{"compound": "V2In", "space_group": "I4/mmm", "system": "+1.5% uniaxial strain along [001]", "method": "PBEsol", "DOS within ~0.2 eV of EF [states/eV per atom]": 0.706, "average electron speed at the Fermi level [10⁵ m/s]": 3.489, "direction-averaged Drude plasma frequency [eV]": 4.060, "basal-plane Drude plasma energy ħω_p [eV]": 4.760, "product of resistivity and electron mean free path, averaged over directions [10⁻¹⁶ Ω m²]": 12.27, "resistivity–mean free path product in the basal plane [10⁻¹⁶ Ω m²]": 8.906}